{"formula": "(Be, Ta) co-doped anatase TiO2 (1 Be_Ti + 2 Ta_Ti in 16 f.u.)", "case": "lowest in energy of the arrangements tried, cell shape and volume relaxed, space group P1, parent anatase cell axes with a ≤ b", "xc": "r²SCAN+rVV10", "remark": "this method missed its lab check; the cell is polar, so this may be a frozen ferroelectric's response", "fraction of the a-axis ionic permittivity due to the soft mode": 0.23, "proportion of the ionic dielectric response along c arising from the soft phonon": 0.18}
{"formula": "coherent, periodic (111) multilayer of perovskite-phase SrTiO3 and CaHfO3", "case": "3:1 layering, zero stress, R3, pc axes labelled a ≤ b ≤ c", "xc": "DFT-PBEsol", "remark": "the same calculation in r2SCAN+rVV10 missed its lab check; the cell is polar, so this may be a frozen ferroelectric's response; omits the quantum motion that keeps real SrTiO3 non-polar", "fraction of the a-axis ionic permittivity due to the soft mode": 0.38, "proportion of the ionic dielectric response along c arising from the soft phonon": 0.38}